3R-cuprous aluminate | WC | electron band mass 0.66 mₑ
RbNaSeO4 (space group P-3m1) | AM05 | electron band mass 0.57 mₑ
B3PSb2 (space group #156), +2% biaxial strain in the (0001) plane, other dimensions held | DFT-LDA | electron band mass 0.36 mₑ
ZrSSe, freestanding sheet, -0.8% biaxial strain in its plane | DFT (PBEsol) | electron band mass 0.37 mₑ
GeTiO4 (space group #113) | GLLB-SC (remark: doubtful: the differences between the cells may be largely numerical noise or rounding) | electron band mass 1.94 mₑ
Ge4S2SeTe (space group #6), +1% biaxial strain in the (001) plane | GLLB-SC (remark: doubtful) | electron band mass 0.85 mₑ
Ba2TiSnO6 (space group #123), -0.75% uniaxial strain along [100] | DFT (PBEsol) (remark: doubtful) | electron band mass 0.65 mₑ
LiAgCl2 (space group #160) | DFT (PBEsol) | electron band mass 0.39 mₑ